Formula  Space group  Theory  Result
MnBr<sub>2</sub>  Pbcn  r2SCAN+U+rVV10  maximum altermagnetic spin splitting 0.25 eV; mean altermagnetic band splitting 0.044 eV; stabilization energy of the best altermagnetic state over the best non-altermagnetic state 8.2 meV per magnetic atom
MnCl<sub>2</sub>  P4<sub>2</sub>/mnm  r2SCAN+U  maximum altermagnetic spin splitting 0.58 eV; mean altermagnetic band splitting 0.114 eV; stabilization energy of the best altermagnetic state over the best non-altermagnetic state 13.5 meV per magnetic atom
LaCuO3  R-3c  DFT (r2SCAN)  maximum altermagnetic spin splitting 0.12 eV; stabilization energy of the best altermagnetic state over the best non-altermagnetic state 79.9 meV per magnetic atom
CoICl  I2<sub>1</sub>2<sub>1</sub>2<sub>1</sub>  DFT (r2SCAN)  maximum altermagnetic spin splitting 0.45 eV; mean altermagnetic band splitting 0.048 eV; stabilization energy of the best altermagnetic state over the best non-altermagnetic state 8.2 meV per magnetic atom
Fe2OCl2  Fddd  r2SCAN+U  maximum altermagnetic spin splitting 0.28 eV; mean altermagnetic band splitting 0.061 eV; stabilization energy of the best altermagnetic state over the best non-altermagnetic state 8.5 meV per magnetic atom
LiCoVF6  P42nm  r2SCAN+U  maximum altermagnetic spin splitting 0.05 eV; mean altermagnetic band splitting 0.009 eV; stabilization energy of the best altermagnetic state over the best non-altermagnetic state 1.0 meV per magnetic atom
epsilon-FeO<sub>2</sub>H  Pmn2<sub>1</sub>  r2SCAN+rVV10  maximum altermagnetic spin splitting 0.49 eV; mean altermagnetic band splitting 0.112 eV; stabilization energy of the best altermagnetic state over the best non-altermagnetic state 53.0 meV per magnetic atom
NiCl<sub>2</sub>  Pnnm  r2SCAN+U  maximum altermagnetic spin splitting 0.53 eV; mean altermagnetic band splitting 0.050 eV; stabilization energy of the best altermagnetic state over the best non-altermagnetic state 16.2 meV per magnetic atom
Cr<sub>2</sub>TlCsCl<sub>6</sub>  Cc  r2SCAN+U+rVV10  maximum altermagnetic spin splitting 0.17 eV; mean altermagnetic band splitting 0.056 eV; stabilization energy of the best altermagnetic state over the best non-altermagnetic state 18.2 meV per magnetic atom
Fe<sub>2</sub>Li<sub>2</sub>TeSe<sub>3</sub>  C2  DFT (r2SCAN)  maximum altermagnetic spin splitting 0.33 eV; mean altermagnetic band splitting 0.099 eV; stabilization energy of the best altermagnetic state over the best non-altermagnetic state 73.0 meV per magnetic atom
FeCuKF<sub>6</sub>  P2<sub>1</sub>/c  DFT (r2SCAN)  maximum altermagnetic spin splitting 0.03 eV; mean altermagnetic band splitting 0.006 eV; stabilization energy of the best altermagnetic state over the best non-altermagnetic state 14.9 meV per magnetic atom
VKBr<sub>3</sub>  Imma  r2SCAN+U+rVV10  maximum altermagnetic spin splitting 0.06 eV; mean altermagnetic band splitting 0.009 eV; stabilization energy of the best altermagnetic state over the best non-altermagnetic state 3.9 meV per magnetic atom
TiKCl<sub>3</sub>  Pnma  r2SCAN+U+rVV10  maximum altermagnetic spin splitting 0.00 eV; mean altermagnetic band splitting 0.001 eV; stabilization energy of the best altermagnetic state over the best non-altermagnetic state 3.3 meV per magnetic atom
PtNi<sub>2</sub>Mg<sub>4</sub>O<sub>8</sub>  I4/mmm  DFT (r2SCAN)  maximum altermagnetic spin splitting 0.43 eV; mean altermagnetic band splitting 0.052 eV; stabilization energy of the best altermagnetic state over the best non-altermagnetic state 47.2 meV per magnetic atom
MnI2  Pnnm  r2SCAN+U  maximum altermagnetic spin splitting 0.30 eV; mean altermagnetic band splitting 0.045 eV; stabilization energy of the best altermagnetic state over the best non-altermagnetic state 9.1 meV per magnetic atom
CrCsBr<sub>2</sub>Cl  Cc  r2SCAN+rVV10  maximum altermagnetic spin splitting 0.28 eV; mean altermagnetic band splitting 0.071 eV; stabilization energy of the best altermagnetic state over the best non-altermagnetic state 13.5 meV per magnetic atom
Rb4YCr2F12  I41md  r2SCAN+U  maximum altermagnetic spin splitting 0.24 eV; mean altermagnetic band splitting 0.092 eV; stabilization energy of the best altermagnetic state over the best non-altermagnetic state 5.4 meV per magnetic atom
CoTeO<sub>4</sub>  Pnc2  r2SCAN+U+rVV10  maximum altermagnetic spin splitting 0.32 eV; mean altermagnetic band splitting 0.039 eV; stabilization energy of the best altermagnetic state over the best non-altermagnetic state 0.0 meV per magnetic atom
rhombohedral FeBiO<sub>3</sub>  -  r2SCAN+U  maximum altermagnetic spin splitting 0.29 eV; mean altermagnetic band splitting 0.052 eV; stabilization energy of the best altermagnetic state over the best non-altermagnetic state 58.6 meV per magnetic atom
ZnCu<sub>2</sub>La<sub>2</sub>Ba<sub>2</sub>SiO<sub>10</sub>  Fmm2  DFT (r2SCAN)  maximum altermagnetic spin splitting 0.23 eV; mean altermagnetic band splitting 0.065 eV; stabilization energy of the best altermagnetic state over the best non-altermagnetic state 5.6 meV per magnetic atom
Ba4Zn2Fe2O9  C2  DFT (r2SCAN)  maximum altermagnetic spin splitting 0.38 eV; mean altermagnetic band splitting 0.084 eV; stabilization energy of the best altermagnetic state over the best non-altermagnetic state 0.5 meV per magnetic atom
PdNi<sub>2</sub>Cu<sub>2</sub>F<sub>10</sub>  P2<sub>1</sub>/c  r2SCAN+U  maximum altermagnetic spin splitting 0.21 eV; mean altermagnetic band splitting 0.039 eV; stabilization energy of the best altermagnetic state over the best non-altermagnetic state 4.1 meV per magnetic atom
CrFe<sub>2</sub>Br<sub>6</sub>  Pnnm  r2SCAN+U+rVV10  maximum altermagnetic spin splitting 0.25 eV; mean altermagnetic band splitting 0.096 eV; stabilization energy of the best altermagnetic state over the best non-altermagnetic state 1.7 meV per magnetic atom
KCr3F9  C2/c  r2SCAN+U  maximum altermagnetic spin splitting 0.09 eV; mean altermagnetic band splitting 0.014 eV; stabilization energy of the best altermagnetic state over the best non-altermagnetic state 1.0 meV per magnetic atom
FeCoF<sub>4</sub>  I4<sub>1</sub>md  r2SCAN+U  maximum altermagnetic spin splitting 0.04 eV; mean altermagnetic band splitting 0.011 eV; stabilization energy of the best altermagnetic state over the best non-altermagnetic state 7.7 meV per magnetic atom
FeCuCl<sub>4</sub>  P-42c  DFT (r2SCAN)  maximum altermagnetic spin splitting 0.20 eV; mean altermagnetic band splitting 0.041 eV; stabilization energy of the best altermagnetic state over the best non-altermagnetic state 0.4 meV per magnetic atom
CrMnCsF<sub>6</sub>  Imma  r2SCAN+U  maximum altermagnetic spin splitting 0.11 eV; mean altermagnetic band splitting 0.027 eV; stabilization energy of the best altermagnetic state over the best non-altermagnetic state 0.0 meV per magnetic atom
MnF2  Pbcn  r2SCAN+U  maximum altermagnetic spin splitting 0.20 eV; mean altermagnetic band splitting 0.029 eV; stabilization energy of the best altermagnetic state over the best non-altermagnetic state 5.5 meV per magnetic atom
VMnLiF<sub>6</sub>  P4<sub>2</sub>nm  r2SCAN+U  maximum altermagnetic spin splitting 0.12 eV; mean altermagnetic band splitting 0.028 eV; stabilization energy of the best altermagnetic state over the best non-altermagnetic state 0.7 meV per magnetic atom
Mn<sub>2</sub>CsF<sub>5</sub>  I422  DFT (r2SCAN)  maximum altermagnetic spin splitting 0.00 eV; mean altermagnetic band splitting 0.000 eV; stabilization energy of the best altermagnetic state over the best non-altermagnetic state 11.4 meV per magnetic atom
Cr<sub>2</sub>ClF<sub>5</sub>  I4<sub>1</sub>md  r2SCAN+U  maximum altermagnetic spin splitting 0.27 eV; mean altermagnetic band splitting 0.050 eV; stabilization energy of the best altermagnetic state over the best non-altermagnetic state 5.6 meV per magnetic atom
MoKF<sub>4</sub>  C2/c  DFT (r2SCAN)  maximum altermagnetic spin splitting 0.03 eV; mean altermagnetic band splitting 0.006 eV; stabilization energy of the best altermagnetic state over the best non-altermagnetic state 0.0 meV per magnetic atom